When the NbTaSe(001) surface (No. 129) is calculated with rev-vdW-DF2, the work function Φ is 4.1 eV.
When IrMnO4 (No. 109) is calculated with r2SCAN meta-GGA, the magnetization M is 0.0 μ_B/atom.
We ran HSE06 hybrid DFT on SnZr16Pb15O48 (No. 44) and found that its E_form is -2.5 eV/atom.
We ran HSE06 hybrid DFT on HfGe2O6 (No. 60) and found that its theoretical electronic band gap is 5.0 eV.